r²SCAN run on LaTiN2 (Pmmn), (103) surface finished: surface energy = 1.35 J m-2
r²SCAN+rVV10 run on Co3CuGa4 (R3) finished: ρ_calc = 8.73 g/cm3, decomposition energy (negative if stable) = 68 meV per atom, E_coh = 4.04 eV/atom, DOS at E_F = 0.33 per eV per atom
r²SCAN+rVV10 run on (112)-oriented VGa₃ surface (I4/mmm, tetragonal) finished: surface energy = 1.49 J m-2
r²SCAN run on Ti₂Ge₂N (P6₃/mmc, hexagonal) finished: bulk modulus K = 152 GPa